Computed values

According to DFT (PBEsol), Ba2NiSbO6 (Fm-3m) has a GH of 91.32 GPa, a Hill Young's modulus EH of 228.1 GPa, an elastic modulus C11 of 255.8 GPa, an elastic modulus C12 of 98.96 GPa, an elastic modulus C44 of 101.1 GPa and a Poisson's ratio (Voigt–Reuss–Hill average) of 0.249.
According to RPA@PBEsol, NaFeSe2 (I-4m2) (remark: not the ground state; doubtful: it includes the strain energy of another functional's geometry) has a formation enthalpy of -0.44 eV/atom.